First-principles data

When Ba1 P1 Pt2 in I41/amd, #141 ((110) plane strained biaxially by +4.5%) is calculated with DFT (r2SCAN), the lattice constant a is 5.220 Å, the unit-cell edge length c is 15.88 Å, the density is 8.624 g/cm³, the mean nearest-neighbour distance is 2.638 Å, the minimum first-shell coordination distance d_min of Ba is 3.426 Å and the d_max from Ba to its first coordination shell is 3.879 Å.